Calculated properties

[rev-vdW-DF2] ZrS₂ (zirconium disulfide) [R-3m, #166]: volume = 22.7 Å³ per atom